According to r2SCAN+rVV10, NiCp2 adsorbed on bare Mo(110) (non-dissociative adsorption, θ = 0.89 nm⁻²) (remark: partly dissociated, with a bond stretched by over 18%; at best metastable, as a reacted form is lower in r2SCAN+rVV10) has a largest Δd(Ni-C) on adsorption of 2.271 Å, a maximum adsorption-induced C–C bond length change of 0.096 Å and a largest Δd(C-H) on adsorption of 0.043 Å.